Calculated properties

crystal, symmetry, theory, energy with respect to the hexagonal diamond structure [meV atom⁻¹]
Ge, Ia-3, PET-MAD-S 1.6 (machine-learned potential), 149.2